Simulation summary

When a nanosheet of Bi2BrICl4 (both in-plane lattice constants changed by +1.5%) is calculated with PBEsol, the effective mass of electrons is 0.72 m₀.
We ran LDA on orthorhombic ordered Sc0.5Al0.5N [Pna2_1] ((100)-plane biaxial strain: -1.5%) and found that its effective mass of electrons is 1.02 m₀.
We ran PBE+D3(BJ) on MoSSe [P-6m2] (-1.5% biaxial strain in the (0001) plane) and found that its effective mass of electrons is 0.50 m₀.
When alpha-SnCN2H5I3 [Amm2] (+3% [010] uniaxial strain) is calculated with r2SCAN, the effective mass of electrons is 0.19 m₀.